DFT results

Crystal & Symmetry & Case & Theory & Remark & Result \\
\hline
gas-phase dissociation GaMe2(SH) → GaMe(SH) + CH3 & - & - & r²SCAN-D4//ωB97X-D3(BJ) & not checked against measurements & BDE(0 K) 2.93 eV \\
low-density a-InGaZnO₄ (ρ = 4.75 g/cm³) & - & O atom (bonded to 2 Ga and 1 Zn; 3.68 Å from the defect) at an O vacancy holding two H (charge +2; as one H on metal and a hydroxyl; the missing O was bonded to 2 In and 1 Ga; nearest metals Ga at 1.7 Å, In at 2.0 Å, In at 2.4 Å, Ga at 3.3 Å and Zn at 3.8 Å) & HSE06 on r²SCAN geometries & such values missed their lab check; a learned potential made the glass & ¹⁷O quadrupole coupling C_Q (eQV_zz/h) 5.40 MHz \\
wz-AlN with a cation-site La concentration of 16.7% & - & stress-free, Al₄₀La₈N₄₈ SQS supercell, one configuration & r²SCAN+rVV10 & - & ECN of Al 3.9; mean bond distance of Al to its bonded neighbours 1.915 Å; ECN of La 4.1; mean bond distance of La to its bonded neighbours 2.339 Å; ECN of N 3.5; mean bond distance of N to its bonded neighbours 1.924 Å \\
dissociation of PFCl⁻ into PF and Cl⁻ in the gas phase & - & - & ωB97M-V//ωB97X-D3(BJ) & not checked against measurements & dissociation energy D_0 1.23 eV \\
hexagonal zirconium (Zr) & P6₃/mmc & Agᵢ migration & RPBE on r²SCAN geometries & not checked against measurements; activation energies built on it missed their lab check & E_m along [001] 0.21 eV; 3D migration barrier 0.22 eV \\
dissociative attachment process e + CClBr₂I → I + CClBr₂⁻ in the gas phase & - & - & CCSD(T)//ωB97X-D3(BJ) & not checked against measurements & thermodynamic energy threshold E_thr at 0 K -0.65 eV \\
Ta substituting for Si at the (112)[1-10] symmetric tilt grain boundary in C11b MoSi2 & - & one solute atom per 0.82 nm² & DFT-r2SCAN & not checked against measurements & change in Griffith work of interfacial separation per solute atom (Rice-Wang, negative if embrittling), solute at the energetically preferred site on either fracture surface 0.27 eV; ΔW_sep (solute at its lowest-energy fracture-surface site) 0.05 J/m^2; free surface segregation energy E_seg (bulk MoSi₂ substitutional reference, solute in its lowest-energy site on either fracture surface, exothermic negative) -1.89 eV \\
Si dangling-bond center (•Si≡N3) with its Si replaced by Sb near the interface between SiO₂ and the underlying Si₃N₄ & - & 6.8 Å into the a-Si₃N₄ from interface 1 & DFT-HSE06 & one site in one model; this method missed its lab check & one third of the trace of the 121Sb hyperfine tensor A, atom with the most spin, charge state +1 6306.5 MHz \\